{"compound": "amorphous silicon oxycarbide with 9% C and no H (modelled as Si42C10O64)", "system": "one triplet O2 molecule, at one cell's bottleneck, in a ring of 9 Si and 9 O atoms, centred 2.45 Å from the nearest atom of the undisturbed glass, closest contact O to O 2.53 Å", "method": "transition-state theory on r²SCAN+rVV10", "remark": "not checked against measurements; the glass is a bond-switching model; the search can miss sites where the gas takes an electron or reacts; uncertain by an order of magnitude or more; a real film may be far more permeable", "log10 of the permeability in mol/(m s Pa) (that cell's, dilute gas, 25 °C)": -17.4, "log10 of the permeability in mol/(m s Pa) (that cell's, dilute gas, 200 °C)": -16.5, "log10 of the permeability in mol/(m s Pa) (that cell's, dilute gas, 400 °C)": -16.0, "log10 of the permeability in mol/(m s Pa) (that cell's, dilute gas, 900 °C)": -15.4}